Formula & Symmetry & Method & Result \\
\hline
NiGdP & P63/mmc, hexagonal & r2SCAN meta-GGA & Gd 5d orbital occupancy per atom 2.2; Gd 4f orbital occupancy per atom 7.1; Gd 4f-band center vs. EF (occupied states) -5.06 eV; Ni 3d orbital occupancy per atom 8.9; Ni 3d-band center vs. EF (occupied states) -2.00 eV; P 3p orbital occupancy per atom 3.9 \\
UY2Cs2S6 & C2/m, monoclinic & r²SCAN+rVV10 & S 3p orbital occupancy per atom 4.8; sulfur 3p band centre (filled states only, valence band top at zero) -2.65 eV \\
AgRhSr2 & Amm2, orthorhombic & r2SCAN meta-GGA & Rh 4d orbital occupancy per atom 9.0; Rh 4d-band center vs. EF (occupied states) -1.08 eV; Ag 4d orbital occupancy per atom 9.9; Ag 4d-band center vs. EF (occupied states) -4.90 eV \\
NpY3Li4Se8 & R-3m, rhombohedral & r2SCAN meta-GGA & Y 4d orbital occupancy per atom 1.8; Np 6d orbital occupancy per atom 2.0; Np 5f orbital occupancy per atom 4.2; neptunium 5f band centre (filled states only, valence band top at zero) -0.36 eV; Se 4p orbital occupancy per atom 4.8; selenium 4p band centre (filled states only, valence band top at zero) -2.82 eV \\